Simulation summary

Mg2S3Zn (space group Cc) by r2SCAN+rVV10 => bulk modulus 67 GPa
I41/amd BaCu2O2(001) on Pnma Sb2S3(101), fit 2 by r2SCAN+rVV10 => work of separation 0.918 J/m², shortest distance across 1.99 Å, interface dipole -2.38 eV
junction between Ga0.5625In0.4375As and In0.4375Al0.125Ga0.4375As grown on GaAs(001) by HSE06 + SOC => electron barrier from the first layer into the second 0.156 eV, hole barrier from the first layer into the second 0.0613 eV, calculated first layer's gap 0.784 eV, calculated second layer's gap 1.00 eV
junction between Ga0.1875In0.8125P and Al0.4375In0.5625As grown on InP(001) by HSE06 + SOC => electron barrier from the first layer into the second 0.0777 eV, hole barrier from the first layer into the second -0.153 eV, calculated first layer's gap 1.37 eV, calculated second layer's gap 1.29 eV